Computed values

* MoCo2B4 in Immm, (001) surface, 12.4 Å film: DFT (r2SCAN) density of states within about 0.2 eV of the Fermi energy 0.362 states/eV per atom
* HfSnSe4 in P2/m, sheet, 1 layer: DFT (PBE) (remark: doubtful: the average over energy may be far from the value at the Fermi level itself, and can even change the other way) density of states within about 0.2 eV of the Fermi energy 0.207 states/eV per atom
* Fe2CoNi in P4/mmm: DFT-LDA density of states within about 0.2 eV of the Fermi energy 1.276 states/eV per atom, Fermi velocity averaged over the Fermi surface 2.242 10⁵ m/s, spin polarization around the Fermi energy -75.63 %, maximum spin magnetic moment on a single atom 2.594 μ_B
* WMoN (110) in I41md, d_slab = 7.5 Å: DFT (PBEsol) density of states within about 0.2 eV of the Fermi energy 0.612 states/eV per atom
* tetragonal CsO2 in I4/mmm: DFT (PBE) density of states within about 0.2 eV of the Fermi energy 2.236 states/eV per atom, Fermi velocity averaged over the Fermi surface 0.843 10⁵ m/s
* TiTaRu2 in P4/mmm: RPBE density of states within about 0.2 eV of the Fermi energy 0.772 states/eV per atom, Fermi velocity averaged over the Fermi surface 3.306 10⁵ m/s
* FeB-type YNi in Pnma, (010) surface, 4.1 Å film: DFT (PBEsol) (remark: doubtful) density of states within about 0.2 eV of the Fermi energy 0.492 states/eV per atom
* CsCl-type HfRu (110), d_slab = 6.8 Å: vdW-DF-cx density of states within about 0.2 eV of the Fermi energy 0.639 states/eV per atom
* HfTi4N5 (001) in I4/m, d_slab = 6.5 Å: DFT (PBE) density of states within about 0.2 eV of the Fermi energy 0.460 states/eV per atom
* orthorhombic NiGe (010) in Pnma, d_slab = 6.9 Å: r2SCAN+rVV10 density of states within about 0.2 eV of the Fermi energy 0.469 states/eV per atom
* Al, (111)-cut slab, ~9 Å thick: revPBE density of states within about 0.2 eV of the Fermi energy 0.452 states/eV per atom
* monoclinic NbTe2 in C2/m, (010) surface, 3.6 Å film: DFT (PBE) density of states within about 0.2 eV of the Fermi energy 0.961 states/eV per atom
* δ′-NbN (10-10) in P63/mmc, d_slab = 7.7 Å: DFT (PBE) density of states within about 0.2 eV of the Fermi energy 0.472 states/eV per atom
* delta-TiN (110), d_slab = 9.0 Å: WC density of states within about 0.2 eV of the Fermi energy 0.395 states/eV per atom
* MnZn in Pm-3m: DFT-LDA density of states within about 0.2 eV of the Fermi energy 0.597 states/eV per atom, Fermi velocity averaged over the Fermi surface 2.601 10⁵ m/s, spin polarization around the Fermi energy -62.23 %, maximum spin magnetic moment on a single atom 2.663 μ_B; vs experiment: Mn0.50Zn0.50 (alloy, β1, CsCl type, Pm-3m): ordered moment 3.4 μB (for Mn, canted, total Mn moment, neutron diffraction)
* HfTiSi2 in P21/m: DFT (PBE) density of states within about 0.2 eV of the Fermi energy 0.285 states/eV per atom